Computed values

When a surface W atom (bonded to 10 W, and to Hf of the adsorbate; 0.1 Å below the adsorbate-free surface's top heavy atom) beside intact adsorbed HfF4 on bare (110)-oriented tungsten surface (surface coverage 0.88 nm⁻²) is calculated with RPBE ΔSCF on r2SCAN+rVV10 geometries (remark: its lab check passed, but had no case like this), the W 4f7/2 BE (vs. EF, one-point calibration to experiment) is 30.78 eV and the tungsten 4f7/2 core-electron binding energy shift (ΔCEBE) from the same level in the substrate is -0.61 eV.